First-principles data

1. monoclinic HfO2 (P21/c), C on O's site next to a vacancy of O, on the O site with 4 Hf neighbours at a mean 2.20 Å and the O site with 3 Hf neighbours at a mean 2.08 Å, net spin 0 μB at charge +2 and 1 μB at charge +1, in a metastable form at charge +1: HSE06 (remark: it has rearranged away from the named sites; one charge is never the lowest (negative U); such energies were too low in their lab check) vertical emission energy for radiative electron capture at charge state +2 0.14 eV, vertical optical ionization energy, electron to the conduction band, initial charge state +1 2.65 eV
2. amorphous In-Ga-O with In:Ga = 1:5, O atom (bonded to 3 Ga; 3.07 Å from the defect) at interstitial H (charge -1; as a hydroxyl; nearest metals Ga at 2.4 Å, Ga at 2.6 Å, Ga at 2.7 Å, Ga at 2.7 Å and Ga at 2.8 Å): HSE06 on r2SCAN geometries (remark: such values missed their lab check; a learned potential made the glass; metals trap two of the electrons, and in HSE06 such forms are almost never as stable as charge +1) ¹⁷O C_Q 5.17 MHz
3. 3C-SiC (F-43m), B on Si's site next to B on Si's site, 3C polytype, charge -1, spin 1/2, about Cs symmetry, nucleus: C with 4 Si at 1.88 to 1.90 Å, 2.96 Å from the atom with the most spin, mean of 2 alike: r2SCAN on HSE06 geometries (remark: in a test radical the isotropic part was over 25% off the all-electron value) isotropic ¹³C hyperfine coupling constant 16.9 MHz, axial component b of the carbon-13 hyperfine tensor (A∥ = a + 2b) 4.15 MHz
4. GeS2 in the amorphous state, one Xe atom, at one cell's lowest site, centred 3.34 Å from the nearest atom of the undisturbed glass, closest contact Xe to S 3.51 Å: PBE0-D3(BJ) on r2SCAN+rVV10 geometries (remark: not checked against measurements; a learned potential made the glass) solution energy E_sol (gas-phase reference, negative = bound) -0.28 eV
5. an O vacancy holding one H in amorphous In-Si oxide (In:Si = 5:1), mean over sites, Fermi level at the conduction band minimum, against ½O2 and ½H2: HISS (remark: a learned potential made the glass; not checked against measurements; some of its traps are shallow in r2SCAN, and may ionise in a larger cell; at some sites another trap is over 1 eV lower) defect formation energy, q = -1 4.96 eV
6. Ga vacancy with added 2 H near the interface of SiO2 on the polar faces of GaN, 3.3 Å into the GaN from interface 1, the Ga face, (0001), of GaN against SiO2: HSE06 (remark: one site in one model; a broken-symmetry spin state; not checked against measurements) energy required to remove 2 H as free atoms, with the charge staying at +1 9.42 eV
7. the aqueous cleavage of the Si-Ge bond of Si(GeH3)(OH)2-GeH3 (a cluster model of SiGe) by HF, 6 further explicit waters, etchant at 1 mol/L, associative path: ωB97M-V/C-PCM//B3LYP-D4 (remark: this method missed its lab check) relative Gibbs energy of the pre-reactive complex (25 °C, separated reactants as zero) 15.6 kJ mol⁻¹, ΔG‡(TS1) vs. separated reactants (Si–F formation, 25 °C) 63.3 kJ mol⁻¹, G_rel of the 1st intermediate (adduct, T = 25 °C, referenced to separated reactants) 45.3 kJ mol⁻¹, relative free energy of TS2 at 25 °C (Si-Ge cleavage, separated reactants taken as zero) 52.1 kJ mol⁻¹, G(INT2) − G(separated reactants) at 25 °C (bond broken, new group on the center) 34.1 kJ mol⁻¹, G_rel of the 3rd TS (H transfer, T = 25 °C, zero at separated reactants) 39.3 kJ mol⁻¹
8. a regular Si-O bond near the interface of Si4O5N2 on Si(001), 1.4 Å into the amorphous Si4O5N2 from interface 1, total charge 0, reaction: among the atoms of Si-O + H2O, a step that breaks O-H and forms Si-O and O-H: RPBE (remark: one path at one site in one model; not checked against measurements) energy change from the isolated neutral site and gaseous H2O to the initial state 0.08 eV, final-state energy on the reaction path, measured from the unreacted neutral site and isolated H2O 1.42 eV
9. bare (111)-oriented rhodium surface, surface Rh atom (bonded to H and 9 Rh; level with the adsorbate-free surface's top heavy atom; one of 2 alike) beside reacted SiHCl3 (split into Cl2Si (on Rh), H (on Rh) and Cl (on Rh)), coverage 1.01 per nm²: r2SCAN+rVV10 (remark: other products may be lower) Rh–H bond length 1.86 Å, shortest Rh–Rh bond length 2.66 Å, d_max(Rh–Rh) 2.70 Å
10. non-crystalline In–Ga–Zn oxide with [In]:[Ga]:[Zn] = 2:1:3, O atom (bonded to 1 In and 3 Zn; 2.93 Å from the defect) at an O vacancy with one H 2.6 Å away (charge -1; as H on metal; the missing O was bonded to 3 In and 1 Zn; the metals nearest to the vacant site are In at 1.8 Å, Zn at 2.3 Å, In at 2.3 Å, In at 2.6 Å and Zn at 2.8 Å): r2SCAN (remark: such values missed their lab check; a learned potential made the glass; it may ionize in a larger cell; metals trap two of the electrons, and in HSE06 such forms are almost never as stable as charge +1; the sign means little, as η is near 1) ¹⁷O C_Q 2.35 MHz, EFG asymmetry parameter η 0.90
11. CuAu-type In0.5Ga0.5As, Re_Ga, an ordered alloy, in its lowest form at each charge: HSE06 (remark: not checked against measurements) hydrostatic strain-induced shift in formation energy for charge state q = 0 at ΔV/V = -1.5% -13 meV, hydrostatic strain-induced shift in formation energy for charge state q = 0 at ΔV/V = +1.5% 14 meV, formation enthalpy change of the defect in charge state 0 with -2% equibiaxial strain in the (001) plane -23 meV, formation enthalpy change of the defect in charge state 0 with +2% equibiaxial strain in the (001) plane 24 meV, change in formation energy at -1% strain under uniaxial stress along [100] of the tetragonal cell, charge state 0 -6 meV, change in formation energy at +1% strain under uniaxial stress along [100] of the tetragonal cell, charge state 0 6 meV
12. amorphous In-Zn oxide (In:Zn = 2:1), O atom (neighbours In at 2.04 Å (which has 5 O), In at 2.12 Å (6 O), In at 2.30 Å (6 O), In at 2.42 Å (6 O)), defect-free, quenched sample 2, 1 eV broadening, energy scale calibrated to ZnO's measured peak: LAK with a full core hole on r2SCAN geometries (remark: such values missed their lab check; a learned potential made the glass) O K-edge absorption onset at a cross section of 0.25 Mb 531.42 eV, center of mass of the O K-edge XAS spectrum between 528 and 548 eV 538.28 eV, position of the 1st of 3 absorption peaks at the O K edge 533.2 eV, O K-edge NEXAFS peak energy (2nd peak out of 3) 536.8 eV, oxygen K-edge NEXAFS peak position (3rd peak out of 3) 539.1 eV
13. C diffusion along the coincidence interface of W(001) with TiN(001), matched at 8:9 surface cells, rotated by 45°, TiN strained by -0.2% and -0.2%: r2SCAN (remark: this method missed its lab check; an idealized interface) diffusion barrier of interstitial C along [010] 1.95 eV, diffusion barrier of interstitial C along [-100] 1.95 eV
14. loss of NO from adsorbed Co(CO)3(NO), giving Co(CO)3* and NO*, on Si-terminated CoSi2(111) already carrying 2.7 N(CH3)2 per nm², 1.12 nm² cell: harmonic transition-state theory on r2SCAN+rVV10//rev-vdW-DF2 (remark: the same calculation in rev-vdW-DF2 missed its lab check on clean surfaces' barriers; DFT didn't follow the whole path; may be too fast, as any rise to the separated fragments isn't counted) log10 of the forward rate constant in s⁻¹ at 200 °C 9.2, log10 of the forward rate constant in s⁻¹ at 300 °C 9.6, log10 of the forward rate constant in s⁻¹ at 400 °C 9.8
15. rutile TiO2, clean (110) surface, ordered monolayer of the thiol C7H8S (R-SH → RS* + H*, R = benzyl, H* on a surface anion), 2.61 molecules per nm², 1 per cell: rev-vdW-DF2 (remark: sensitive to the slab's thickness) average number of bonds anchoring the adsorbate to the surface 1 per molecule, bond length between the molecule's anchoring S atom and the substrate Ti 2.42 Å
16. β-Ga2O3, Ti_Ga-Ca_Ga associate, in its lowest form at each charge: DD-r2SCAN (remark: the supercell may bias an open shell's anisotropy; not checked against measurements) strain derivative of the defect formation energy, dE_f/dε, for biaxial tension in the (001) plane, q = +1, EF at the VBM -264 meV/%, strain derivative of the defect formation energy under uniaxial tension along [100], charge state +1, Fermi level at the VBM -59 meV/%
17. amorphous In-Zn-O with In:Zn = 1:1, In atom (with a share of the trapped electrons; neighbours O at 2.14, 2.14, 2.22 and 2.52 Å; nearest metal Zn at 2.61 Å; 2.33 Å from the defect) at an O vacancy holding one H (charge -1; as H on metal; the missing O was bonded to 3 In; nearest metals In at 2.1 Å, In at 2.2 Å, In at 2.3 Å, Zn at 3.1 Å and Zn at 3.2 Å): r2SCAN (remark: a learned potential made the glass; it may ionize in a larger cell; metals trap two of the electrons, and in HSE06 such forms are almost never as stable as charge +1) increase in s-electron count within the atomic sphere relative to the same atom without the defect 0.18
18. perovskite SrZrO3 with 1 Mg for Zr and 2 Nb for Zr in 8 formula units, lowest arrangement found, stress-free, space group P-1: HSE06 on r2SCAN+rVV10 geometries (remark: not checked against measurements) theoretical bandgap energy 4.45 eV
19. Pd2Si (P-62m, #189), Cl trapped at a vacancy of Si, the lowest of the inequivalent Si sites: RPBE on rescaled r2SCAN geometries (remark: not checked against measurements) base-10 logarithm of the number of vacancies per host atom needed to bind half of the chlorine atoms at 100 °C -28.1, base-10 logarithm of the number of vacancies per host atom needed to bind half of the chlorine atoms at 400 °C -15.8, base-10 logarithm of the number of vacancies per host atom needed to bind half of the chlorine atoms at 800 °C -10.1
20. reaction Ru(C2H5)Cp(CO)2* → Ru(C2H5)(CO)2* + (Cp)* on Ru(0001) precovered with 3.8 NH per nm², 1.59 nm² cell: optB88-vdW//rev-vdW-DF2 (remark: the same calculation in rev-vdW-DF2 missed its lab check on clean surfaces' barriers; DFT didn't follow the whole path; the clean surface's value is doubtful; it binds differently on the clean surface) ΔEa,app (covered − clean), with gas-phase reference states 0.56 eV
21. gaseous BF3(OMe2), name: (dimethyl ether)trifluoroboron: binary-encounter-Bethe (BEB) theory on Hartree-Fock orbitals with an ωB97M-V threshold (remark: this method missed its lab check) peak electron-impact total ionization cross section (TICS) 10.6 Å²
22. bare α-Al2O3(0001), intact adsorbed COS, coverage 0.73 per nm²: r2SCAN on r2SCAN+rVV10 geometries adsorption-induced vacuum level shift ΔE_vac (relative to the surface without adsorbate) 0.23 eV
23. Σ3 (111)[1-10] symmetric tilt CSL boundary in CsCl-type RhAl with Al substituted by Ge, one solute atom per 0.61 nm²: r2SCAN (remark: not checked against measurements) solute binding energy at the most stable site relative to a substitutional site in bulk RhAl, negative if bound -0.85 eV
24. Tb-doped polar orthorhombic ZrO2 (Pca2₁) with Tb on 12.5% of cation sites and charge-compensating vacancies on 3.12% of O sites, stress-free, one quasi-random Zr28Tb4O62 cell: r2SCAN+rVV10 (remark: not checked against measurements; a more distorted form of the stress-free polar phase is lower) B_VRH 207 GPa, modulus of rigidity (Hill average) 89 GPa
25. amorphous Ga-Zn oxide (Ga:Zn = 1:5), O atom (bonded to 4 Zn; 2.42 Å from the defect) at an O vacancy holding one H (charge -1; as H on metal; the missing O was bonded to 1 Ga and 3 Zn; nearest metals Ga at 1.7 Å, Zn at 1.8 Å, Zn at 2.3 Å, Zn at 2.6 Å and Zn at 3.1 Å): LAK on r2SCAN geometries (remark: such values missed their lab check; a learned potential made the glass; it may ionize in a larger cell; metals trap two of the electrons, and in HSE06 such forms are almost never as stable as charge +1; the sign means little, as η is near 1) ¹⁷O C_Q 1.33 MHz
26. gaseous SnH3(SMe), name: trihydrido(methanethiolato)tin: G0W0@ωB97X-D3(BJ)//ωB97X-D3(BJ) (remark: not checked against measurements) electron binding energy of occupied level 8, numbered downward from the highest with degenerate levels taken together 20.4 eV, electron binding energy of occupied level 9, numbered downward from the highest with degenerate levels taken together 24.2 eV
27. interstitial Pt in amorphous W50Si20N30, relaxed from the largest voids, mean over sites: r2SCAN (remark: a learned potential made the glass) net atomic charge of Pt from Bader analysis, saddle point of the easiest hop -1.23 e, volume assigned to platinum by Bader partitioning at the transition state of the lowest-activation-energy hop 20.6 Å^3, magnetic moment on Pt at the transition state for the lowest-energy-barrier hop 0 Bohr magnetons, nearest-neighbour distance of Pt at the saddle point of the lowest-barrier hop 2.24 Å
28. the reaction cyclo[C(CH2CH2)CHCHCHCH]* + O* → cyclo[C(CH2CH)CHCHCHCH]* + OH* on Ir(100): harmonic transition-state theory on optB88-vdW//rev-vdW-DF2 (remark: the same calculation in rev-vdW-DF2 missed its lab check on barriers) 300 °C reverse rate constant per site at unit coverages, log10(k/s⁻¹) 3.2
29. C(ads) on the Sc-terminated (010) face of ScSi, axes c < a < b, 1.7 C atoms/nm², most stable site: BEEF-vdW on rescaled rev-vdW-DF2 geometries (remark: the same calculation in rev-vdW-DF2 missed its lab check on pure metals) formation energy of adsorbed carbon from CH4(g) with 2 H2(g) as byproduct (negative means exothermic) 2.62 eV
30. amorphous In2O3, O atom (bonded to 3 In; to 4 In without the defect; 3.47 Å from the defect) at interstitial H (charge +1; as a hydroxyl; nearest metals In at 2.6 Å, In at 2.7 Å, In at 3.1 Å, In at 3.3 Å and In at 3.4 Å): r2SCAN (remark: not checked against measurements; a learned potential made the glass; includes a lasting rearrangement of the glass; without the cell's charged background, about 0.2 eV higher per unit of positive charge; with the core hole its sign may differ) initial-state ΔBE(O 1s) vs. the O mean in the defect-free film -0.40 eV, O 1s binding energy shift in the initial-state approximation, relative to the same atom without the defect -0.15 eV
31. aqueous oxidation of the Si-Si bond of SiH(NH2)2-SiH3 (a cluster model of silicon-rich nitride) by HO2⁻, 3 further explicit waters, etchant at 1 mol/L, multistep oxidation: LC-ωPBE-D3(BJ)/SMD//B3LYP-D4 (remark: this method missed its lab check; probably overstates the barrier, as another protonated group would leave first) activation free energy at 25 °C (largest rise from the reactants or any earlier minimum, on or off the pathway) 62.6 kJ mol⁻¹, log₁₀(k_TST/s⁻¹) per bond (25 °C, [etchant] = 1 M) 1.8
32. A-La2O3, Ge_La-F_O associate, charge +2, on the O site with 6 La at 2.73 Å: r2SCAN mean QTAIM charge q(La) of 2 atoms 4.2 Å from the centre of the defect 2.11 e, mean QTAIM charge q(O) of 2 atoms 4.3 Å from the centre of the defect -1.37 e, mean QTAIM charge q(La) of 2 atoms 5.0 Å from the centre of the defect 2.12 e